According to binary-encounter-Bethe (BEB) theory on G0W0 levels//ωB97X-D3(BJ), gaseous TaCl4(StBu) (name: (tert-butanethiolato)tetrachlorotantalum) (remark: not checked against measurements) has an electron-impact TICS at 10 eV of 0.0113 Å², an electron-impact TICS at 12 eV of 0.886 Å², an electron-impact TICS at 15 eV of 4.93 Å², an electron-impact TICS at 20 eV of 13.2 Å², an electron-impact TICS at 30 eV of 24.1 Å² and an electron-impact TICS at 50 eV of 32.4 Å².
At the binary-encounter-Bethe (BEB) theory on G0W0 levels//ωB97X-D3(BJ) level, gaseous LiCp (name: (cyclopentadienyl)lithium) (remark: not checked against measurements) shows an electron-impact TICS at 10 eV of 0.928 Å², an electron-impact TICS at 12 eV of 1.83 Å², an electron-impact TICS at 15 eV of 3.76 Å², an electron-impact TICS at 20 eV of 6.88 Å², an electron-impact TICS at 30 eV of 11.2 Å² and an electron-impact TICS at 50 eV of 14.2 Å².
According to binary-encounter-Bethe (BEB) theory on G0W0 levels//ωB97X-D3(BJ), gaseous MoOBr4 (name: tetrabromooxomolybdenum) (remark: not checked against measurements) has an electron-impact TICS at 10 eV of 0.0404 Å², an electron-impact TICS at 12 eV of 1.27 Å², an electron-impact TICS at 15 eV of 4.92 Å², an electron-impact TICS at 20 eV of 10.8 Å², an electron-impact TICS at 30 eV of 17.7 Å² and an electron-impact TICS at 50 eV of 22.5 Å².
According to binary-encounter-Bethe (BEB) theory on G0W0 levels//ωB97X-D3(BJ), gaseous nBu (name: butyl radical) (remark: not checked against measurements) has an electron-impact TICS at 10 eV of 0.153 Å², an electron-impact TICS at 12 eV of 0.347 Å², an electron-impact TICS at 15 eV of 1.43 Å², an electron-impact TICS at 20 eV of 4.10 Å², an electron-impact TICS at 30 eV of 8.09 Å² and an electron-impact TICS at 50 eV of 11.3 Å².
At the binary-encounter-Bethe (BEB) theory on Hartree-Fock orbitals with an ωB97M-V threshold level, gaseous Sc(NHMe)3 (name: tris(methylamido)scandium) (remark: not checked against measurements) shows an electron-impact TICS at 10 eV of 0.531 Å², an electron-impact TICS at 12 eV of 1.47 Å², an electron-impact TICS at 15 eV of 3.32 Å², an electron-impact TICS at 20 eV of 7.50 Å², an electron-impact TICS at 30 eV of 13.4 Å² and an electron-impact TICS at 50 eV of 18.4 Å².
According to binary-encounter-Bethe (BEB) theory on G0W0 levels//ωB97X-D3(BJ), gaseous SnH3(SiMe3) (name: trihydrido(trimethylsilyl)tin) (remark: not checked against measurements) has an electron-impact TICS at 10 eV of 0.127 Å², an electron-impact TICS at 12 eV of 0.946 Å², an electron-impact TICS at 15 eV of 3.28 Å², an electron-impact TICS at 20 eV of 8.12 Å², an electron-impact TICS at 30 eV of 14.3 Å² and an electron-impact TICS at 50 eV of 18.4 Å².
At the binary-encounter-Bethe (BEB) theory on G0W0 levels//ωB97X-D3(BJ) level, gaseous SiFCl2 (name: dichlorofluorosilyl radical) (remark: not checked against measurements) shows an electron-impact TICS at 10 eV of 0.0154 Å², an electron-impact TICS at 12 eV of 0.179 Å², an electron-impact TICS at 15 eV of 1.09 Å², an electron-impact TICS at 20 eV of 3.36 Å², an electron-impact TICS at 30 eV of 6.71 Å² and an electron-impact TICS at 50 eV of 9.54 Å².
According to binary-encounter-Bethe (BEB) theory on Hartree-Fock orbitals with an ωB97M-V threshold, gaseous RuI2 (name: ruthenium diiodide) (remark: not checked against measurements; its ionization threshold is unsure) has an electron-impact TICS at 10 eV of 0.0418 Å².
At the binary-encounter-Bethe (BEB) theory on G0W0 levels//ωB97X-D3(BJ) level, gaseous PS (name: phosphorus monosulfide) (remark: not checked against measurements) shows an electron-impact TICS at 10 eV of 0.297 Å², an electron-impact TICS at 12 eV of 0.686 Å², an electron-impact TICS at 15 eV of 2.07 Å², an electron-impact TICS at 20 eV of 4.00 Å², an electron-impact TICS at 30 eV of 6.31 Å² and an electron-impact TICS at 50 eV of 7.65 Å².
According to binary-encounter-Bethe (BEB) theory on Hartree-Fock orbitals with an ωB97M-V threshold, gaseous Ni(OH) (name: hydroxonickel) (remark: not checked against measurements; Hartree-Fock's electronic state differs from DFT's, so it's rougher) has an electron-impact TICS at 10 eV of 0.245 Å², an electron-impact TICS at 12 eV of 0.558 Å², an electron-impact TICS at 15 eV of 1.21 Å² and an electron-impact TICS at 20 eV of 2.21 Å².
At the binary-encounter-Bethe (BEB) theory on G0W0 levels//ωB97X-D3(BJ) level, gaseous MoO(OH)2 (name: dihydroxooxomolybdenum) (remark: not checked against measurements; a ground state's spin is unsure) shows an electron-impact TICS at 10 eV of 0.150 Å², an electron-impact TICS at 12 eV of 0.418 Å², an electron-impact TICS at 15 eV of 1.55 Å², an electron-impact TICS at 20 eV of 3.77 Å², an electron-impact TICS at 30 eV of 6.87 Å² and an electron-impact TICS at 50 eV of 9.70 Å².
At the binary-encounter-Bethe (BEB) theory on G0W0 levels//ωB97X-D3(BJ) level, gaseous AuH (name: gold monohydride) (remark: not checked against measurements) shows an electron-impact TICS at 10 eV of 0.0300 Å², an electron-impact TICS at 12 eV of 0.424 Å², an electron-impact TICS at 15 eV of 1.57 Å², an electron-impact TICS at 20 eV of 3.30 Å², an electron-impact TICS at 30 eV of 5.40 Å² and an electron-impact TICS at 50 eV of 6.94 Å².
At the binary-encounter-Bethe (BEB) theory on G0W0 levels//ωB97X-D3(BJ) level, gaseous Al(CF3) (name: (trifluoromethyl)aluminium) (remark: not checked against measurements) shows an electron-impact TICS at 10 eV of 0.150 Å², an electron-impact TICS at 12 eV of 0.514 Å², an electron-impact TICS at 15 eV of 1.11 Å², an electron-impact TICS at 20 eV of 2.51 Å², an electron-impact TICS at 30 eV of 4.97 Å² and an electron-impact TICS at 50 eV of 7.27 Å².
According to binary-encounter-Bethe (BEB) theory on G0W0 levels//ωB97X-D3(BJ), gaseous pyrimidine (remark: not checked against measurements) has an electron-impact TICS at 10 eV of 0.000547 Å², an electron-impact TICS at 12 eV of 0.455 Å², an electron-impact TICS at 15 eV of 1.61 Å², an electron-impact TICS at 20 eV of 4.07 Å², an electron-impact TICS at 30 eV of 7.93 Å² and an electron-impact TICS at 50 eV of 11.4 Å².
At the binary-encounter-Bethe (BEB) theory on G0W0 levels//ωB97X-D3(BJ) level, gaseous ZrCp(NH2)3 (name: triamido(cyclopentadienyl)zirconium) (remark: not checked against measurements) shows an electron-impact TICS at 10 eV of 0.793 Å², an electron-impact TICS at 12 eV of 2.41 Å², an electron-impact TICS at 15 eV of 5.59 Å², an electron-impact TICS at 20 eV of 11.3 Å², an electron-impact TICS at 30 eV of 19.0 Å² and an electron-impact TICS at 50 eV of 25.2 Å².
According to binary-encounter-Bethe (BEB) theory on G0W0 levels//ωB97X-D3(BJ), gaseous TaClBr (name: bromochlorotantalum) (remark: not checked against measurements; a ground state's spin is unsure) has an electron-impact TICS at 10 eV of 0.510 Å², an electron-impact TICS at 12 eV of 1.27 Å², an electron-impact TICS at 15 eV of 3.62 Å², an electron-impact TICS at 20 eV of 7.01 Å², an electron-impact TICS at 30 eV of 10.8 Å² and an electron-impact TICS at 50 eV of 13.2 Å².
At the binary-encounter-Bethe (BEB) theory on G0W0 levels//ωB97X-D3(BJ) level, gaseous RuI2(CO)2 (name: dicarbonyldiiodoruthenium) (remark: not checked against measurements) shows an electron-impact TICS at 10 eV of 0.487 Å², an electron-impact TICS at 12 eV of 2.46 Å², an electron-impact TICS at 15 eV of 5.89 Å², an electron-impact TICS at 20 eV of 10.5 Å², an electron-impact TICS at 30 eV of 17.0 Å² and an electron-impact TICS at 50 eV of 21.4 Å².
According to binary-encounter-Bethe (BEB) theory on G0W0 levels//ωB97X-D3(BJ), gaseous In(O)H (name: hydridooxoindium) (remark: not checked against measurements) has an electron-impact TICS at 10 eV of 0.131 Å², an electron-impact TICS at 12 eV of 0.678 Å², an electron-impact TICS at 15 eV of 1.56 Å², an electron-impact TICS at 20 eV of 2.95 Å², an electron-impact TICS at 30 eV of 4.75 Å² and an electron-impact TICS at 50 eV of 6.50 Å².
According to binary-encounter-Bethe (BEB) theory on G0W0 levels//ωB97X-D3(BJ), gaseous MgCl(NMe2) (name: chloro(dimethylamido)magnesium) (remark: not checked against measurements) has an electron-impact TICS at 10 eV of 0.374 Å², an electron-impact TICS at 12 eV of 0.932 Å², an electron-impact TICS at 15 eV of 2.81 Å², an electron-impact TICS at 20 eV of 6.34 Å², an electron-impact TICS at 30 eV of 11.0 Å² and an electron-impact TICS at 50 eV of 14.5 Å².
At the binary-encounter-Bethe (BEB) theory on G0W0 levels//ωB97X-D3(BJ) level, gaseous Ga(NH2) (name: amidogallium) (remark: not checked against measurements) shows an electron-impact TICS at 10 eV of 0.258 Å², an electron-impact TICS at 12 eV of 0.889 Å², an electron-impact TICS at 15 eV of 1.73 Å², an electron-impact TICS at 20 eV of 3.10 Å², an electron-impact TICS at 30 eV of 4.80 Å² and an electron-impact TICS at 50 eV of 6.17 Å².
At the binary-encounter-Bethe (BEB) theory on G0W0 levels//ωB97X-D3(BJ) level, gaseous NEt2 (name: diethylaminyl radical) (remark: not checked against measurements) shows an electron-impact TICS at 10 eV of 0.0379 Å², an electron-impact TICS at 12 eV of 0.355 Å², an electron-impact TICS at 15 eV of 1.54 Å², an electron-impact TICS at 20 eV of 4.61 Å², an electron-impact TICS at 30 eV of 9.29 Å² and an electron-impact TICS at 50 eV of 13.2 Å².
At the binary-encounter-Bethe (BEB) theory on G0W0 levels//ωB97X-D3(BJ) level, gaseous MgF (name: magnesium monofluoride) (remark: not checked against measurements) shows an electron-impact TICS at 10 eV of 0.416 Å², an electron-impact TICS at 12 eV of 0.789 Å², an electron-impact TICS at 15 eV of 1.42 Å², an electron-impact TICS at 20 eV of 2.38 Å², an electron-impact TICS at 30 eV of 3.43 Å² and an electron-impact TICS at 50 eV of 4.12 Å².
At the binary-encounter-Bethe (BEB) theory on G0W0 levels//ωB97X-D3(BJ) level, gaseous Fe(PF3)3 (name: tris(trifluorophosphine)iron) (remark: not checked against measurements) shows an electron-impact TICS at 10 eV of 0.313 Å², an electron-impact TICS at 12 eV of 0.810 Å², an electron-impact TICS at 15 eV of 1.70 Å², an electron-impact TICS at 20 eV of 4.42 Å², an electron-impact TICS at 30 eV of 10.9 Å² and an electron-impact TICS at 50 eV of 17.9 Å².
At the binary-encounter-Bethe (BEB) theory on G0W0 levels//ωB97X-D3(BJ) level, gaseous CoBr(CO)2 (name: bromodicarbonylcobalt) (remark: not checked against measurements) shows an electron-impact TICS at 10 eV of 0.208 Å², an electron-impact TICS at 12 eV of 1.08 Å², an electron-impact TICS at 15 eV of 2.47 Å², an electron-impact TICS at 20 eV of 4.73 Å², an electron-impact TICS at 30 eV of 8.62 Å² and an electron-impact TICS at 50 eV of 12.2 Å².
According to binary-encounter-Bethe (BEB) theory on G0W0 levels//ωB97X-D3(BJ), gaseous N2H (name: diazenyl radical) (remark: not checked against measurements) has an electron-impact TICS at 10 eV of 0.0329 Å², an electron-impact TICS at 12 eV of 0.146 Å², an electron-impact TICS at 15 eV of 0.315 Å², an electron-impact TICS at 20 eV of 0.976 Å², an electron-impact TICS at 30 eV of 2.14 Å² and an electron-impact TICS at 50 eV of 3.27 Å².
At the binary-encounter-Bethe (BEB) theory on G0W0 levels//ωB97X-D3(BJ) level, gaseous Al(tBu)3 (name: tris(tert-butyl)aluminium) (remark: not checked against measurements) shows an electron-impact TICS at 10 eV of 0.567 Å², an electron-impact TICS at 12 eV of 1.70 Å², an electron-impact TICS at 15 eV of 5.81 Å², an electron-impact TICS at 20 eV of 15.2 Å², an electron-impact TICS at 30 eV of 28.3 Å² and an electron-impact TICS at 50 eV of 38.2 Å².